First-principles data

SiHBr3 (space group P63) was studied in PET-OMAD-S+D3(BJ) (machine-learned potential) (remark: doubtful: it relaxed to a cell whose proportions differ from the given one's by over 8%), where its wavenumber of the lowest-lying optical phonon at the Brillouin zone centre (negative if imaginary) equals 35.71 1/cm. Within PET-OMAD-S+D3(BJ) (machine-learned potential), Ba<sub>5</sub>Se<sub>4</sub>Te (space group I4/m) is found to have a wavenumber of the lowest-lying optical phonon at the Brillouin zone centre (negative if imaginary) of 46.95 1/cm. Within PET-OMat-S (machine-learned potential), TiWHf<sub>2</sub>O<sub>8</sub> (space group C222) is found to have a wavenumber of the lowest-lying optical phonon at the Brillouin zone centre (negative if imaginary) of 100.7 1/cm. InSc<sub>4</sub>YN<sub>6</sub> (space group P3m1) was studied in GGA-PBEsol, where its wavenumber of the lowest-lying optical phonon at the Brillouin zone centre (negative if imaginary) equals 86.53 1/cm. CuNi2IO6 (space group R3) was studied in PET-OMat-S (machine-learned potential), where its wavenumber of the lowest-lying optical phonon at the Brillouin zone centre (negative if imaginary) equals 127.3 1/cm. WRhNiAg (space group P4mm) was studied in PET-OMat-S (machine-learned potential), where its wavenumber of the lowest-lying optical phonon at the Brillouin zone centre (negative if imaginary) equals 93.59 1/cm. Li<sub>3</sub>BrI<sub>2</sub> (space group Imm2) was studied in GGA-PBEsol, where its wavenumber of the lowest-lying optical phonon at the Brillouin zone centre (negative if imaginary) equals 36.44 1/cm, its average electronic part of the relative permittivity equals 3.178 and its zero-frequency electronic refractive index (directional average) equals 1.783. Cu<sub>4</sub>IrTa (space group F-43m) was studied in PET-OMAD-S (machine-learned potential), where its wavenumber of the lowest-lying optical phonon at the Brillouin zone centre (negative if imaginary) equals 100.0 1/cm. AlCo<sub>5</sub> (space group P-62m) was studied in EAM (force field), where its wavenumber of the lowest-lying optical phonon at the Brillouin zone centre (negative if imaginary) equals 160.2 1/cm. C<sub>18</sub>H<sub>14</sub>O<sub>2</sub>S<sub>2</sub> (space group P-1) (at 1 GPa) was studied in rVV10, where its wavenumber of the lowest-lying optical phonon at the Brillouin zone centre (negative if imaginary) equals 59.63 1/cm. Within PET-OMat-S (machine-learned potential), RuAsTe (space group P2<sub>1</sub>) is found to have a wavenumber of the lowest-lying optical phonon at the Brillouin zone centre (negative if imaginary) of 89.05 1/cm. Within GGA-PBEsol, PbCdTl<sub>2</sub>S<sub>4</sub> (space group I-42m) is found to have a wavenumber of the lowest-lying optical phonon at the Brillouin zone centre (negative if imaginary) of 16.93 1/cm.